At the rev-vdW-DF2 on r²SCAN+rVV10 geometries level, the reaction Si-H + HF → Si-F + H2 of one molecule with one Si-H bond in amorphous silicon nitride with excess silicon and 13 at.% incorporated H (SiN:H, simulated as Si52N56H16) (at one 1.47 Å bond picked for a low transition state, with the attacked Si bonded to 1 H and 3 N, and the leaving H to 1 Si) (remark: the same calculation in r2SCAN+rVV10 missed its lab check on reaction energies; the glass is a bond-switching model) shows a reaction energy (from the free gas and the empty glass, with the by-product removed to the gas, negative if favourable) of -1.28 eV. According to optB88-vdW//rev-vdW-DF2, the MoSi2(110) surface step CH3C(a) → CH2C(a) + H(a) (tetragonal phase, Mo/Si-terminated) (remark: not checked against measurements) has a reaction energy (each species adsorbed separately) of 0.34 eV. At the LC-ωPBE-D3(BJ)/SMD//B3LYP-D4 with no outer waters level, the aqueous equilibrium [Ni(H2O)6]²⁺ + NO3⁻ ⇌ [Ni(NO3)(H2O)5]⁺ + H2O (ligand, in any protonation state: nitrate) (remark: the same calculation in ωB97M-V/SMD missed its lab check; the method's mean absolute error on like measurements is 8.8 log units) shows a log10 of the binding constant at 25 °C of 2.6. According to scalar-relativistic r²SCAN, the isolated neutral S–Sb diatomic system (lowest electronic state found, head-on collision, by centre-of-mass energy) (remark: not checked against measurements) has a distance of closest approach (at 1000 eV) of 0.576 Å and a distance of closest approach (at 3000 eV) of 0.3881 Å.